Computed values

Task: estimate the PBE0-D3(BJ) result for gaseous Ta(SiMe3)F4.
Answer: d_Ta-Si (central atom-ligand bond) 2.653 Å, shortest Ta-F distance, centre to ligand 1.852 Å, d_max(Ta-F), center to ligand 1.874 Å, q_IAO of the central Ta 1.84 e and QTAIM charge on the central Ta 2.54 e